Calculated properties

1. Cd4S2SeTe (P3m1, #156), ordered P3m1 structure with 20% unlike-atom pairs: Stillinger-Weber (force field) energy measured from that of the P3m1 ordering with an unlike-pair fraction of 40% 0.102 meV per atom
2. Mg2CdZnO4 (P3m1, #156), ordered P3m1 structure with 20% unlike-atom pairs: DFT (PBEsol) energy measured from that of the P3m1 ordering with an unlike-pair fraction of 40% 7.384 meV per atom
3. In2GaAlN4 (P3m1), P3m1 order with 20% unlike pairs: DFT (PBE) energy measured from that of the P3m1 ordering with an unlike-pair fraction of 40% 1.190 meV per atom
4. TaNbMo2C2 (P3m1), P3m1 order with 30% unlike pairs: AM05 (remark: doubtful: it includes the strain energy of another functional's geometry) energy measured from that of the P3m1 ordering with an unlike-pair fraction of 40% 4.459 meV per atom
5. TaNb2WC2 (P3m1, #156), ordered P3m1 structure with 10% unlike-atom pairs: PET-OMAD-S (machine-learned potential) energy measured from that of the P3m1 ordering with an unlike-pair fraction of 40% 14.68 meV per atom
6. Ga2InAlP4 (P3m1), P3m1 order with 20% unlike pairs: PET-OMat-S (machine-learned potential) energy measured from that of the P3m1 ordering with an unlike-pair fraction of 40% -1.880 meV per atom